When MgZn4STe4 (I-4) is calculated with PBEsol+D3(BJ), the calculated minimum vertical band gap is 1.364 eV.
When Cu2CdHfSe2Te2 (Fmm2) (+1% biaxial strain in the (001) plane) is calculated with HSE06, the calculated minimum vertical band gap is 1.705 eV.
When TeOF2 (P1) is calculated with optPBE-vdW, the calculated minimum vertical band gap is 3.422 eV.
When magnesium hexafluorozirconate (Fm-3m) is calculated with HSE06, the calculated minimum vertical band gap is 9.193 eV.